{"formula": "amorphous SiO₂ with 4.1 × 10¹⁴ OH groups/cm²", "case": "reaction O-H* + SiH2(NHtBu)2 → O-SiH(NHtBu)2* + H2 (first ligand exchange), simulation box cross-sectional area: 1.45 nm2", "xc": "rev-vdW-DF2//r2SCAN+rVV10", "remark": "r2SCAN+rVV10 missed its lab check on barriers; one patch of a glass that a learned potential made", "activation energy from the adsorbed state [eV]": 1.72, "transition-state energy relative to the separated reactants [eV]": 0.44, "ΔE‡_rev (adsorbed products → TS) [eV]": 2.40, "overall barrier for reaction and desorption, taken as the largest uphill energy difference from any earlier to any later state [eV]": 1.72}
{"formula": "amorphous Al₂O₃ with 7.2×10¹⁴ OH/cm²", "case": "reaction InMe3 → InMe2* + Me* (InMe3 = trimethylindium), 1.11 nm² of surface per supercell", "xc": "optB88-vdW//r2SCAN+rVV10", "remark": "r2SCAN+rVV10 missed its lab check on barriers; includes a surface proton's move; one patch of a glass that a learned potential made; the slab has a lower form", "activation barrier from the adsorbed state [eV]": 0.36}
{"formula": "otherwise H-passivated Si(001)-2×1 surface with non-rebonded SB steps", "case": "reaction SiCl4(g) → SiCl3* + Cl* (dissociative adsorption) at two neighbouring atoms of a step's edge (bare Si and bare Si), slab model with a 4.73 nm² lateral cell", "xc": "r2SCAN+rVV10", "remark": "this method missed its lab check on barriers; a spin crossing wasn't calculated", "activation energy from the adsorbed state [eV]": 0.96, "transition-state energy relative to the separated reactants [eV]": 0.59, "E_a,rev [eV]": 2.75, "effective energy barrier (largest climb from any state to any later state on the path) [eV]": 0.96}
{"formula": "otherwise clean Ge(001)-2×1, strained by −1.5% in its plane", "case": "reaction Cl* + H* → HCl(g) (recombinative desorption) at the two atoms of one dimer (Ge-Cl and Ge-H), 2.48 nm² cell", "xc": "HSE06-D3(BJ)//r2SCAN+rVV10", "remark": "r2SCAN+rVV10 missed its lab check on barriers", "forward activation energy [eV]": 1.64, "ΔE‡_rev (adsorbed products) [eV]": 0.08, "energetic span of the reaction path, desorption included (largest rise from any state to a later one) [eV]": 1.89}
{"formula": "fluorinated wurtzite ZnO(10-10), with 11.9 F per nm²", "case": "ligand transfer F* + SiCl4 → Cl* + SiFCl3, which hands Cl to a top Zn atom (originally bonded to 4 F and 1 O; already with 1 Cl in place of as many F), 1.34 nm² cell", "xc": "HSE06-D3(BJ)//r2SCAN+rVV10", "remark": "r2SCAN+rVV10 missed its lab check on barriers; the surface is metastable, as it has a lower form", "activation energy from the adsorbed state [eV]": 0.60, "transition-state energy relative to the separated reactants [eV]": 0.03, "barrier for the reverse step, starting from the adsorbed products [eV]": 1.55, "effective barrier including desorption, defined as the largest rise from any state to a later state [eV]": 0.60}
{"formula": "Cu₂O(100) model of the Cu native oxide, with 5.6 bridging OH sites per nm²", "case": "reaction RuCpEt(CO)2 → Ru(C5H5)(CO)2* + Et* (RuCpEt(CO)2 = dicarbonyl(cyclopentadienyl)(ethyl)ruthenium), 1.43 nm² of surface per supercell", "xc": "optB88-vdW//r2SCAN+rVV10", "remark": "r2SCAN+rVV10 missed its lab check on barriers; the saddle covers only part of the step", "activation barrier from the adsorbed state [eV]": 1.31, "transition-state energy relative to the separated reactants [eV]": 0.45}
{"formula": "a-SiCN:H with 21 at.% H (modeled as Si₄₆N₃₂C₂₆H₂₈)", "case": "reaction Si-N + NH3 → Si-NH2 + H-N of one molecule with one Si-N bond, one representative bond, length 1.86 Å, reacting Si center with 2 N and 2 C neighbors, departing N with 3 Si at 117° and 128° relative to the bond", "xc": "rev-vdW-DF2 on r2SCAN+rVV10 geometries", "remark": "barely checked against measurements; the glass is a bond-switching model; other bonds change too; this glass's gap and easiest reactions may be those of defects; probably about 0.2 eV too low, to judge by coupled cluster on molecules; a higher saddle may lie on the way", "ΔE‡ relative to the molecule's lowest minimum beside the bond [eV]": 3.04}
{"formula": "glassy Zn₂SiO₄", "case": "reaction Si-O + HF → Si-F + H-O of one molecule with one Si-O bond, averaged over 2 representative bonds", "xc": "r2SCAN+rVV10", "remark": "barely checked against measurements; a learned potential made the glass; probably about 0.2 eV too low, to judge by coupled cluster on molecules; the search is unsure in glasses with a metal; many such bonds gave no path; the molecule may have easier ways to react; at some sites a higher saddle may lie on the way; at some sites it includes the molecule's move from another atom, where it may react more easily; at some sites the molecule is no longer intact at the start", "ΔE‡ relative to the molecule's lowest minimum beside the bond [eV]": 0.55}
{"formula": "bare Mo(110)", "case": "reaction Mo(NtBu)2(NMe2)2 → Mo(NtBu)2(NMe2)* + NMe2* (Mo(NtBu)2(NMe2)2 = bis(tert-butylimido)bis(dimethylamido)molybdenum), 1.54 nm² cell", "xc": "optB88-vdW//r2SCAN+rVV10", "remark": "r2SCAN+rVV10 missed its lab check on barriers", "activation barrier from the adsorbed state [eV]": 0.63, "transition-state energy relative to the separated reactants [eV]": -4.02}
{"formula": "bare anatase TiO2(101)", "case": "etch step *OH + *OH → *O + H2O(g) (H2O forming from OH and a neighbouring OH; once the site has reacted with 2 HCl), 1.16 nm² cell", "xc": "rev-vdW-DF2//r2SCAN+rVV10", "remark": "not checked against measurements; the initial surface may have a lower form", "barrier height [eV]": 0.72}
{"formula": "bare W(110)", "case": "reaction Si(nPr)Cl3 → SiC3H7Cl* + Cl* + Cl* (in which further bonds part too; Si(nPr)Cl3 = trichloro(propyl)silane), 1.13 nm² cell", "xc": "optB88-vdW//r2SCAN+rVV10", "remark": "r2SCAN+rVV10 missed its lab check on barriers; a lower path may exist", "activation barrier from the adsorbed state [eV]": 0.43, "transition-state energy relative to the separated reactants [eV]": -0.46}
{"formula": "otherwise Cl-covered Si(001)-(2×1) with SB steps (rebonded)", "case": "reaction CH3* + H* → CH4(g) (recombinative desorption) at two neighbouring rebonded atoms at a step's foot (Ge-CH3 and Ge-H), slab model with a 4.73 nm² lateral cell", "xc": "HSE06-D3(BJ)//r2SCAN+rVV10 with a CCSD(T) cluster correction", "remark": "r2SCAN+rVV10 missed its lab check on barriers; a state with two lone dangling bonds may have a lower, spin-polarized form", "forward activation energy [eV]": 2.75, "ΔE‡_rev (adsorbed products) [eV]": 1.36}